the gas-phase reaction SnCl(OH)3 → SnCl(OH)2 + OH was studied in ωB97M(2)//PBE0-D3(BJ) (remark: not checked against measurements), where its BDE at 298 K equals 371.0 kJ/mol.
the gas-phase reaction WF6(AsH3) → WF6 + AsH3 was studied in r2SCAN-D4//PBE0-D3(BJ) (remark: this method missed its lab check; a ligand is only loosely held), where its BDE at 298 K equals 0.1 kJ/mol.
Within CCSD(T)//PBE0-D3(BJ), the gas-phase reaction Fe(CO)4(OH2) → Fe(CO)3(OH2) + CO (remark: a ground state's spin is unsure; a large T1 diagnostic; the program warned about an electronic state) is found to have a BDE at 298 K of 121.7 kJ/mol.
the gas-phase reaction FeCpH(CO)2 → FeCpH(CO) + CO was studied in CCSD(T)//PBE0-D3(BJ) (remark: a large T1 diagnostic), where its BDE at 298 K equals 207.0 kJ/mol.
the gas-phase reaction NbBr4 → NbBr3 + Br was studied in PBE0-D3(BJ) (remark: not checked against measurements), where its BDE at 298 K equals 340.1 kJ/mol and its ΔS of reaction at T = 298 K and p = 1 bar equals 146 J/(mol K).
Within PBE0-D3(BJ), the gas-phase reaction AlH2(NEtMe) → AlH2 + NEtMe (remark: not checked against measurements) is found to have a BDE at 298 K of 374.6 kJ/mol and a ΔS of reaction at T = 298 K and p = 1 bar of 174 J/(mol K).
the gas-phase reaction HfI(OMe)3 → Hf(OMe)3 + I was studied in PBE0-D3(BJ) (remark: not checked against measurements), where its BDE at 298 K equals 368.8 kJ/mol and its ΔS of reaction at T = 298 K and p = 1 bar equals 171 J/(mol K).
Within ωB97M(2)//PBE0-D3(BJ), the gas-phase reaction Y(Me-amd)3 → Y(Me-amd)2 + Me-amd (Me-amd: N,N'-dimethylacetamidinato) (remark: not checked against measurements) is found to have a BDE at 298 K of 478.8 kJ/mol.
Within PBE0-D3(BJ), the gas-phase reaction TaCl5 → TaCl4 + Cl is found to have a BDE at 298 K of 352.0 kJ/mol and a ΔS of reaction at T = 298 K and p = 1 bar of 149 J/(mol K).
the gas-phase reaction BF3 → BF2 + F was studied in PBE0-D3(BJ) (remark: not checked against measurements), where its BDE at 298 K equals 691.0 kJ/mol and its ΔS of reaction at T = 298 K and p = 1 bar equals 151 J/(mol K).
the gas-phase reaction RhCp(C2H4)2 → RhCp(C2H4) + C2H4 was studied in ωB97M(2)//PBE0-D3(BJ) (remark: not checked against measurements), where its BDE at 298 K equals 181.3 kJ/mol.
the gas-phase reaction Zr(OMe)4(OH2) → Zr(OMe)4 + H2O was studied in r2SCAN-D4//PBE0-D3(BJ) (remark: not checked against measurements), where its BDE at 298 K equals 43.6 kJ/mol.
Within ωB97M(2)//PBE0-D3(BJ), the gas-phase reaction P(OH) → P + OH (remark: not checked against measurements) is found to have a BDE at 298 K of 361.4 kJ/mol.
the gas-phase reaction LaCl3(NCMe) → LaCl3 + MeCN (NCMe: acetonitrile) was studied in ωB97M-V//PBE0-D3(BJ) (remark: not checked against measurements), where its BDE at 298 K equals 105.3 kJ/mol, its reaction free energy at 298 K and 1 bar equals 69 kJ/mol, its reaction free energy at 500 K and 1 bar equals 40 kJ/mol and its reaction free energy at 700 K and 1 bar equals 12 kJ/mol.
Within r2SCAN-D4//PBE0-D3(BJ), the gas-phase reaction ZrCl3(NC4H8) → ZrCl3 + NC4H8 (NC4H8: pyrrolidino) (remark: not checked against measurements) is found to have a BDE at 298 K of 351.6 kJ/mol.
Within ωB97M-V//PBE0-D3(BJ), the gas-phase reaction Si(OMe)3(acac) → Si(OMe)2(acac) + OMe (acac: acetylacetonato) (remark: not checked against measurements) is found to have a BDE at 298 K of 294.9 kJ/mol, a reaction free energy at 298 K and 1 bar of 239 kJ/mol, a reaction free energy at 500 K and 1 bar of 201 kJ/mol and a reaction free energy at 700 K and 1 bar of 163 kJ/mol.